First-principles data

We ran DFT (r2SCAN) on NbO₄Zr in C2/c and found that its E_form is -3.2 eV per atom. We ran DFT (r2SCAN) on AuBaInO₄ in P2₁/m and found that its E_form is -1.7 eV per atom. We ran r2SCAN+rVV10 on AuCuGeSe₃ in I222 and found that its E_form is -0.2 eV per atom. When Ga₃MoZr in P6₃/mmc is calculated with DFT (r2SCAN), the E_form is -0.1 eV per atom. When Ag₄Li₆Mg₅S₂₀Si₅ in Pc is calculated with r2SCANh, the E_form is -1.1 eV per atom. When Nb3Ag5 in P21/m is calculated with DFT (r2SCAN), the E_form is 0.0 eV per atom. We ran r2SCAN+rVV10 on I₅YYb in P-3 and found that its E_form is -1.7 eV per atom. When Ca₂HNNiPd in Pmmm is calculated with DFT (r2SCAN), the E_form is -0.7 eV per atom. When AsMoO₄ in Cc is calculated with r2SCAN+U, the E_form is -1.7 eV per atom. We ran r2SCAN+rVV10 on Nb₂O₅Sr in Cmmm and found that its E_form is -3.1 eV per atom. When AgSb₂TaTe₆ in P-1 is calculated with r2SCAN+rVV10, the E_form is -0.2 eV per atom. When Ga₃In₄P₃Se₆ in F222 is calculated with r2SCAN+rVV10, the E_form is -0.6 eV per atom. We ran r2SCAN+rVV10 on BiGeS₄ in P-1 and found that its E_form is -0.3 eV per atom. We ran r2SCAN+rVV10 on HgLu₂O₆Si in P-1 and found that its E_form is -3.0 eV per atom. When KTi(CN2)2 in R-3m is calculated with DFT (r2SCAN), the E_form is -0.5 eV per atom. When AlIn₃O₆ in P-1 (nonmagnetic calculation) is calculated with r2SCAN+U, the E_form is -2.3 eV per atom.